First-principles data

According to r²SCAN on HSE06 geometries, a complex of a cadmium-for-gallium substitution and a manganese-for-gallium substitution (Cd_Ga–Mn_Ga) in hexagonal GaN (charge -1, spin 2, about Cs symmetry) has an integrated spin density summed over all Cd sites of 0.00 electrons, an integrated spin density summed over all Ga sites of 0.12 electrons, an integrated spin density summed over all Mn sites of 3.71 electrons and an integrated spin density summed over all N sites of 0.17 electrons.